Calculated properties

crystal, symmetry, theory, remark, maximum zone-center phonon frequency (no LO-TO splitting) [cm^-1]
HgPb₂SeTe₂, P1, GGA-PBEsol, without LO-TO splitting, 142